DFT results

Compound  Case  Functional  Remark  O 1s binding energy shift in the initial-state approximation, relative to the O mean in the pristine film [eV]  Initial-state O 1s core-level shift (CLS) from the same atom's binding energy in the pristine structure [eV]
amorphous InGaZnO4  O atom (bonded to 1 In and 2 Ga; 2.37 Å from the defect) at an O vacancy holding two H (charge +2; as one H on metal and a hydroxyl; the missing O was bonded to 2 In and 1 Ga; nearest metals Ga at 1.8 Å, In at 2.1 Å, In at 3.0 Å, Ga at 3.7 Å and Ga at 3.7 Å)  DFT (r2SCAN)  not checked against measurements; a learned potential made the glass; without the cell's charged background, about 0.2 eV higher per unit of positive charge; with the core hole its sign may differ  0.44  0.44